First-principles data

| compound | space group | case | functional | remark | γ_surf [J m⁻²] |
|---|---|---|---|---|---|
| α-NaVO3 | C2/c | (001) surface, 8.4 Å film | DFT (PBE) | - | 0.35 |
| In₄NPAs₂ | R3m | (112̄0) slab, 6.1 Å slab | PET-OMat-S (machine-learned potential) | - | 0.44 |
| In₂SbBi | R3m | (112̄0) slab, 9.5 Å slab | LAK | doubtful: it includes the strain energy of another functional's geometry | 0.35 |
| Ta₂WMo₂ | Fmmm | (010) slab, 4.6 Å slab | PET-OMAD-S (machine-learned potential) | - | 2.83 |
| MgAl | P2/m | (001) slab, 22.7 Å slab | EAM (force field) | - | 0.64 |
| chalcopyrite-type zinc tin antimonide | - | (110) slab, 8.9 Å slab | DFT (PBEsol) | - | 0.54 |
| K₂PtSi₂ | P3̄m1 | (112̄0) slab, 11.5 Å slab | r2SCAN meta-GGA | doubtful: the cells may differ in a second way, such as a distortion that only some of them made, so their differences needn't come from the stated change | 0.19 |
| Co₂ZrSi₂ | I4/mmm | (100) slab, 5.6 Å slab | DFT (PBEsol) | - | 2.88 |
| corundum-type indium sesquioxide | - | (0001) slab, 4.8 Å slab | DFT (PBE) | doubtful: it includes the strain energy of another functional's geometry | 1.17 |
| In₂AlP₂As | P3m1 | (112̄0) slab, 4.2 Å slab | DFT-LDA | doubtful: it includes the strain energy of another functional's geometry | 0.66 |
| Ti₃CN₂ | I4/mmm | (001) slab, 19.1 Å slab | PET-OMAD-S (machine-learned potential) | - | 1.26 |
| Heusler TiCo₂Mn | - | (110) slab, 6.2 Å slab | r2SCAN meta-GGA | doubtful: it includes the strain energy of another functional's geometry | 2.55 |